Calculations on the initial uptake of WCl5 after the inhibitor aniline (100 Pa; a full layer wherever it stays) on bare TiN(100) vs. a-SiO2, σ(OH) = 4.1 nm⁻² (p_precursor = 10 Pa) with transition-state theory on r²SCAN+rVV10 (no better than guessing on published processes) (remark: this method missed its lab check on sticking probabilities; first steps on ideal surfaces, not a film's selectivity; one patch of a glass that a learned potential made; the limits are for a further step that takes 1 s or no time; the slab has a lower form; this approach missed its lab check on selectivity; uptake on TiN(100) is rough) yield a lower limit of log10 of the uptake rate on TiN(100) over that on SiO2 at 250 °C of -14.7, a lower limit of log10 of the uptake rate on TiN(100) over that on SiO2 at 400 °C of -15.1, a lower limit of log10 of the uptake rate on TiN(100) over that on SiO2 at 550 °C of -15.0, an upper bound on log10(r_TiN(100)/r_SiO2) at 250 °C of 0.1, an upper bound on log10(r_TiN(100)/r_SiO2) at 400 °C of 0.7 and an upper bound on log10(r_TiN(100)/r_SiO2) at 550 °C of 1.2.